compound & symmetry & theory & remark & maximum zone-center phonon frequency (no LO-TO splitting) [cm-1] \\
\hline
magnesium silver antimonide & F-43m & MACE-MPA-0 (machine-learned potential) & without LO-TO splitting & 150 \\